DFT results

- wurtzite GaN (P6₃mc), Au at an interstitial site, charge +2, spin 1/2, about Cs symmetry, nucleus: Ga with 4 N at 1.89 to 1.93 Å, 1.89 Å from the atom with the most spin, mean of 2 alike: PBEsol on HSE06 geometries (remark: the isotropic part lacks core polarization) isotropic ⁶⁹Ga hyperfine coupling a -62.5 MHz, axial ⁶⁹Ga hyperfine coupling b (A∥ = a + 2b) 1.88 MHz
- amorphous form of Ga₂O₃, Ga atom (bonded to 4 O; 3.16 Å from the defect) at interstitial H (charge -1; as H on metal; nearest metals Ga at 1.5 Å, Ga at 2.4 Å, Ga at 3.1 Å, Ga at 3.2 Å and Ga at 3.3 Å): r2SCAN (remark: not checked against measurements; a learned potential made the glass; usually not the lowest form at this charge; without the cell's charged background, about 0.2 eV higher per unit of positive charge; with the core hole its sign may differ) initial-state Ga 1s binding-energy shift (relative to its element's mean in the defect-free film) 0.12 eV, initial-state Ga 1s binding-energy shift (relative to the same atom without the defect) -0.19 eV
- reaction in water in which HO₂⁻ oxidizes the Ge-H bond of Ge(GeH₃)(SiH₃)₂-H (a molecular model of SiGe), 3 further explicit waters, etchant at 1 mol/L, one-step oxidation: r2SCAN-D4/SMD//B3LYP-D4 (remark: this method missed its lab check; the change with temperature is unreliable; ωB97M-V's barriers for Ge and SiGe are far above those from measured etch rates) log10 of the Eyring rate per bond in s⁻¹ (80 °C, 1 mol/L of etchant) 0.5
- CH₃CHOH on F-precovered Ru(0001) (11.8 F/nm²), 1.02 nm² cell: rev-vdW-DF2 (remark: this method missed its lab check on clean surfaces; includes a transfer of charge that depends on the cell, and is probably overstated) formation energy (against CH4(g), H2O(g) and H2(g)) 0.57 eV